Calculations on KBa₃IrO₆ in R3̄c with r2SCAN meta-GGA yield a net moment of 0.00 μB per atom.

Calculations on Sc₂IrSi in P2₁/m with r2SCAN meta-GGA yield a field gradient Vzz (Si) of 3.14 ×10²¹ V/m² and a field gradient's asymmetry (Si) of 0.13.